First-principles data

When perovskite BaZrO3 with 6 Ca for Ba in 8 formula units (one quasi-random cell, stress-free, space group P42mc, pseudocubic axes a ≤ b ≤ c) is calculated with PBEsol on r²SCAN+rVV10 geometries (remark: not checked against measurements), the average BEC of Ca along a is 2.45 e, the average Born effective charge of Ca along the b axis is 2.51 e, the average dynamical effective charge of calcium in the c direction is 2.51 e, the average BEC of Ba along a is 2.74 e, the average Born effective charge of Ba along the b axis is 2.64 e and the average dynamical effective charge of barium in the c direction is 2.64 e. When CaTiO3 crystallized in a perovskite lattice ((001) film at +2% biaxial strain, space group Pmn21, pseudocubic axes a ≤ b) is calculated with PBEsol on r²SCAN+rVV10 geometries (remark: not checked against measurements), the average BEC of Ca along a is 2.49 e, the average Born effective charge of Ca along the b axis is 2.49 e, the average dynamical effective charge of calcium in the c direction is 2.40 e, the average BEC of Ti along a is 6.17 e, the average Born effective charge of Ti along the b axis is 6.17 e and the average dynamical effective charge of titanium in the c direction is 6.87 e. We ran PBEsol on r²SCAN+rVV10 geometries on the 8-formula-unit SrTiO3 perovskite supercell with 2 Ca substituted for Sr (disorder represented by one SQS, zero external stress, Pmm2 space group, a ≤ b ≤ c in pseudocubic notation) (remark: not checked against measurements) and found that its average BEC of Ca along a is 2.52 e, its average Born effective charge of Ca along the b axis is 2.51 e, its average dynamical effective charge of calcium in the c direction is 2.57 e, its average BEC of Sr along a is 2.52 e, its average Born effective charge of Sr along the b axis is 2.53 e and its average dynamical effective charge of strontium in the c direction is 2.59 e. We ran PBEsol on r²SCAN+rVV10 geometries on CaZrO3 crystallized in a perovskite lattice ((111)-oriented film under 0% biaxial strain, space group P21/c, pseudocubic setting with a ≤ b ≤ c) (remark: not checked against measurements) and found that its average BEC of Ca along a is 2.35 e, its average Born effective charge of Ca along the b axis is 2.45 e, its average dynamical effective charge of calcium in the c direction is 2.45 e, its average BEC of Zr along a is 5.75 e, its average Born effective charge of Zr along the b axis is 5.84 e and its average dynamical effective charge of zirconium in the c direction is 5.84 e.